DFT results

With PET-MAD-S 1.6 (machine-learned potential), we obtain for BaPtSb(11-20) surface in #187 (slab thickness = 11.5 Å) a surface energy of 0.78 J/m².

With DFT (PBEsol), we obtain for MgZn2S2Se(11-20) surface in #156 (slab thickness = 7.9 Å) (remark: doubtful: it includes the strain energy of another functional's geometry) a surface energy of 0.43 J/m².

With SevenNet-0 (machine-learned potential), we obtain for the (11-20) surface of InGa2Al2Sb5 in R3m (8.9 Å film) a surface energy of 0.37 J/m².

Calculations on InSn(110) surface in #123 (slab thickness = 9.4 Å) with DFT-LDA (remark: doubtful: it includes the strain energy of another functional's geometry) yield a surface energy of 0.67 J/m².

With DFT (r2SCAN), we obtain for Pd2PtCo3O6(100) surface in #12 (slab thickness = 9.8 Å) (remark: doubtful: it includes the strain energy of another functional's geometry) a surface energy of 1.99 J/m².

With DFT (PBEsol), we obtain for cubic lithium iodide(110) surface (slab thickness = 8.4 Å) a surface energy of 0.21 J/m².

Calculations on ZrTi2N3(001) surface in #71 (slab thickness = 9.3 Å) with MACE-MPA-0 (machine-learned potential) yield a surface energy of 2.69 J/m².

With RPBE+D3, we obtain for the (110) surface of AlCu in P4/mmm (4.0 Å film) (remark: doubtful: it includes the strain energy of another functional's geometry) a surface energy of 1.62 J/m².